Computed values

ordered Hf$_{0.5}$Zr$_{0.5}$O$_{2}$ (space group Pc), N–Sr complex (N$_{O}$–Sr$_{Hf}$), polar orthorhombic phase, Hf and Zr in alternate (001) planes, charge +2, spin 1/2, on the O site with 2 Hf and 1 Zr at a mean 2.11 Å, about C1 symmetry by HSE06 -> total spin population on the Hf atoms 0.00 electrons, total spin population on the N atoms 0.57 electrons, total spin population on the O atoms 0.39 electrons, total spin population on the Sr atoms 0.00 electrons, total spin population on the Zr atoms 0.03 electrons
monoclinic HfO2 (space group P21/c), vanadium (V, which isn't a vacancy) on Hf's site, charge -2, spin 3/2, about C1 symmetry by r2SCAN on HSE06 geometries -> total spin population on the Hf atoms 0.09 electrons, total spin population on the O atoms 0.27 electrons, total spin population on the V atoms 2.64 electrons
HfSiO4 (space group I41/amd), La on Hf's site, charge 0, spin 1/2, about C1 symmetry by DD-PBE0 on HSE06 geometries (remark: the defect's images may have set the spin's place) -> total spin population on the Hf atoms -0.02 electrons, total spin population on the La atoms 0.00 electrons, total spin population on the O atoms 1.03 electrons, total spin population on the Si atoms -0.01 electrons